First-principles data

Task: estimate the DFT (r2SCAN) result for NiPd4Pt2 (space group Cmmm, no. 65).
Answer: unscreened plasma energy of free electrons 6.03 eV, least unscreened plasma energy over polarisations 4.45 eV, plasmonic quality −ε1/ε2 at 633 nm 1.0, sunlight absorbed by an opaque piece 23 %, daylight through a 10 nm film 21 % and width of hyperbolic range 0.00 eV